DFT results

DFT (r2SCAN) predicts that ordered Ga0.5Al0.5P (space group P-4m2, No. 115) has a length of lattice vector a of 3.867 Å, a lattice parameter c of 5.463 Å, a ρ_calc of 3.226 g/cm3, an avg. NN distance rNN of 2.367 Å, a minimum first-shell coordination distance d_min of P of 2.367 Å and a d_max from P to its first coordination shell of 2.367 Å.

DFT (PBE) predicts that PtAgCuAl (space group Pmmm, No. 47) (+2.4% uniaxial strain parallel to [001]) has a length of lattice vector a of 3.596 Å, a b-axis length of 3.884 Å, a lattice parameter c of 4.279 Å, a ρ_calc of 10.93 g/cm3, an avg. NN distance rNN of 2.647 Å and a minimum first-shell coordination distance d_min of Cu of 2.647 Å.

DFT (r2SCAN) predicts that Cd2Zn3S4Se (space group R3m, No. 160) (at a pressure of 1 GPa) has a length of lattice vector a of 3.954 Å, a lattice parameter c of 49.06 Å, a ρ_calc of 4.710 g/cm3, an avg. NN distance rNN of 2.395 Å, a minimum first-shell coordination distance d_min of Cd of 2.492 Å and a d_max from Cd to its first coordination shell of 2.524 Å.

DFT (PBE) predicts that Li2NbBiO6 (space group R-3) has a length of lattice vector a of 5.266 Å, a lattice parameter c of 14.46 Å, a ρ_calc of 5.905 g/cm3, an avg. NN distance rNN of 1.988 Å, a minimum first-shell coordination distance d_min of O of 1.969 Å and a d_max from O to its first coordination shell of 2.136 Å.